DFT results

- hexagonal GaN, Fe dopant on a Ga site adjacent to a Mg dopant on a Ga site, q = 0, point group Cs: DFT-r2SCAN ⟨d(Mg–N)⟩ over 3 N neighbors of the defect Mg 2.025 Å, total magnetic moment (spin contribution) 4 μ_B